[DFT (r2SCAN)] InAlAsBi in R3m, (11-20) surface, 20.1 Å film: surface formation energy = 0.50 J/m²
[LDA (VWN)] L12-ordered PtFe3(111) surface, film thickness 8.5 Å (remark: doubtful: it includes the strain energy of another functional's geometry): surface formation energy = 2.50 J/m²
[DFT (LDA)] GaAlN2 in P-4m2, (100) surface, 14.1 Å film (remark: doubtful: it includes the strain energy of another functional's geometry): surface formation energy = 2.33 J/m²
[DFT-PBEsol] tetragonal AlCo2Ti(110) surface in #123, film thickness 8.3 Å: surface formation energy = 2.00 J/m²
[DFT-PBE] Hf2ZrC3 in Immm, (001) surface, 4.9 Å film (remark: doubtful: it includes the strain energy of another functional's geometry): surface formation energy = 3.77 J/m²
[DFT (r2SCAN)] orthorhombic Ta3N5(001) surface in #63, film thickness 15.5 Å (remark: doubtful: it includes the strain energy of another functional's geometry): surface formation energy = 1.89 J/m²
[DFT-PBEsol] tetragonal ZnRu2Si(110) surface in #123, film thickness 6.2 Å: surface formation energy = 2.18 J/m²
[DFT (r2SCAN)] coloradoite (HgTe), (110) surface plane, film thickness 6.9 Å: surface formation energy = 0.17 J/m²